Compound & Symmetry & experimental value & Functional & Remark & LO phonon frequency at Γ [cm⁻¹] \\
\hline
CdO & Fm-3m & zone-centre LO phonon = 528 cm⁻¹ & BEEF-vdW & the same as its TO mode, since it is a metal in this method & 228 \\